Simulation summary

| Crystal | Space group | Case | Theory | Remark | Result |
|---|---|---|---|---|---|
| α-praseodymium metaborate (110) | - | outermost layer O, subsurface O and B, from the bulk band edges | r²SCAN | 4f levels left out | valence band maximum below the vacuum level 7.89 eV |
| CaAlTaO5 | C2/c | Mn on Ta's site | HSE | - | transition level ε(-2/-3) measured down from the CBM 1.21 eV |
| keithconnite (Pd20Te7) | - | v_Pd⁰ center, Pd-rich growth conditions, 6c site at fractional coordinates (0, 0, 0.38) | r²SCAN | - | unrelaxed defect formation energy 0.55 eV; change in net magnetisation 0.0 μB |
| Mg7NiO8 | P4/mmm | (201) surface, ending in Mg2O2 over Mg2O2 and MgNiO2, from the bulk band edges | r²SCAN+U | - | valence band maximum below the vacuum level 5.21 eV |